DFT results

At the WC level, CsNCO (space group R3m) shows a bulk modulus of 15 GPa. According to hybrid DFT (HSE06), Co3Ni (space group Pm-3m) has a volume of 11.1 Å³/atom.